Computed values

SiC in P6<sub>3</sub>mc, #186; r2SCAN shifted to the HSE06 gap; n(0) 2.50; ε<sub>inf</sub> 6.25; index of refraction n for 589 nm light 2.57; long-wavelength Δn 0.036; birefringence (λ = 589 nm) 0.043; Abbe's number 31; vs measured: SiC (moissanite, P63mc): size of the birefringence = 0.043 (synthetic); SiC (phase not stated): refractive index = 2.67 (infrared), electronic permittivity = 6.7 (approximate)
CsK<sub>2</sub>TcO<sub>4</sub> in I-42m, #121; r2SCAN shifted to the HSE06 gap; n(0) 1.77; ε<sub>inf</sub> 3.13; index of refraction n for 589 nm light 1.82; long-wavelength Δn 0.041; birefringence (λ = 589 nm) 0.058; lowest photon energy with direct absorption coefficient α<sub>dir</sub> ≥ 1 μm⁻¹ 2.90 eV
RbInSnBr<sub>6</sub> in P312, #149; r2SCAN+rVV10 shifted to the HSE06 gap; n(0) 1.92; ε<sub>inf</sub> 3.69; index of refraction n for 589 nm light 2.00; long-wavelength Δn 0.049; birefringence (λ = 589 nm) 0.057; Abbe's number 17
Na<sub>2</sub>Pd(SeO<sub>3</sub>)<sub>2</sub> in C2/m, #12; r2SCAN shifted to the HSE06 gap; n(0) 1.84; ε<sub>inf</sub> 3.39; index of refraction n for 589 nm light 1.90; long-wavelength Δn 0.241; birefringence (λ = 589 nm) 0.289; Abbe's number 19
Sr2CuO2ICl in I4mm; r2SCAN+rVV10 shifted to the HSE06 gap; n(0) 2.10; ε<sub>inf</sub> 4.40; index of refraction n for 589 nm light 2.29; long-wavelength Δn 0.252; birefringence (λ = 589 nm) 0.470; lowest photon energy with direct absorption coefficient α<sub>dir</sub> ≥ 1 μm⁻¹ 2.69 eV
Mg2BrCl3 in R-3m; r2SCAN+rVV10 shifted to the HSE06 gap; n(0) 1.74; ε<sub>inf</sub> 3.03; index of refraction n for 589 nm light 1.76; long-wavelength Δn 0.021; birefringence (λ = 589 nm) 0.022; Abbe's number 48
RaZnOS in Cmcm, #63; r2SCAN shifted to the HSE06 gap; n(0) 2.14; ε<sub>inf</sub> 4.59; index of refraction n for 589 nm light 2.21; long-wavelength Δn 0.147; birefringence (λ = 589 nm) 0.176; Abbe's number 22
C<sub>18</sub>H<sub>12</sub>Cl<sub>4</sub> in P2<sub>1</sub>/c, #14; r2SCAN+rVV10 shifted to the HSE06 gap; n(0) 2.19; ε<sub>inf</sub> 4.80; index of refraction n for 589 nm light 2.98; long-wavelength Δn 1.101; birefringence (λ = 589 nm) 2.422; lowest photon energy with direct absorption coefficient α<sub>dir</sub> ≥ 1 μm⁻¹ 2.29 eV
C6H6AgN3O4 in P21/c; r2SCAN+rVV10 shifted to the HSE06 gap; n(0) 1.70; ε<sub>inf</sub> 2.89; index of refraction n for 589 nm light 1.72; long-wavelength Δn 0.165; birefringence (λ = 589 nm) 0.176; Abbe's number 44
PtSBr2 in P-1; r2SCAN+rVV10 shifted to the HSE06 gap; n(0) 2.60; ε<sub>inf</sub> 6.78; index of refraction n for 589 nm light 2.93; long-wavelength Δn 0.586; birefringence (λ = 589 nm) 0.824; lowest photon energy with direct absorption coefficient α<sub>dir</sub> ≥ 1 μm⁻¹ 2.42 eV
RbPbCuCl<sub>6</sub> in C2, #5; r2SCAN+rVV10 shifted to the HSE06 gap; n(0) 2.11; ε<sub>inf</sub> 4.45; index of refraction n for 589 nm light 2.23; long-wavelength Δn 0.332; birefringence (λ = 589 nm) 0.486; lowest photon energy with direct absorption coefficient α<sub>dir</sub> ≥ 1 μm⁻¹ 0.99 eV
Ba(N<sub>3</sub>)Cl in P2<sub>1</sub>/m, #11; r2SCAN shifted to the HSE06 gap; n(0) 1.85; ε<sub>inf</sub> 3.42; index of refraction n for 589 nm light 1.89; long-wavelength Δn 0.536; birefringence (λ = 589 nm) 0.591; Abbe's number 31